Computed values

| compound | space group | theory | remark | r2SCAN+U phonon thermal conductivity in the a direction at 300 K from Boltzmann transport theory [W m-1 K-1] | lattice thermal conductivity along the b axis at 300 K (BTE, r2SCAN+U) [W m-1 K-1] | c-axis lattice thermal conductivity at 300 K from the Boltzmann transport equation with r2SCAN+U [W m-1 K-1] | lattice thermal conductivity along the most conductive direction at 300 K (BTE, r2SCAN+U) [W m-1 K-1] | κ_l,avg (300 K, isotopically pure, BTE, r²SCAN+U) [W m-1 K-1] |
|---|---|---|---|---|---|---|---|---|
| MoO(PO4) | Cc, monoclinic | r2SCAN+U | without scattering by spins | 6.99 | 3.30 | 6.11 | 7.27 | 5.15 |
| BiMnGaO5 | P-1, triclinic | r2SCAN+U | without scattering by spins | 3.44 | 3.33 | 3.59 | 3.84 | 3.43 |
| AlTi(BO3)2 | P2/c, monoclinic | r2SCAN+U | without scattering by spins | 16.95 | 15.31 | 13.11 | 17.76 | 15.57 |
| NaFePtO4 | Pmc21 | r2SCAN+U | without scattering by spins | 23.45 | 6.90 | 5.97 | 23.45 | 12.16 |